Computed values

With PET-OMAD-S (machine-learned potential), we obtain for ordered Sn0.5Ge2.5Pb2 (I-4) a compression modulus of 43 GPa. With PET-OMAD-S (machine-learned potential), we obtain for CaTl2Sn (P4/mmm) (remark: without LO-TO splitting) a top zone-centre optical mode of 160 1/cm.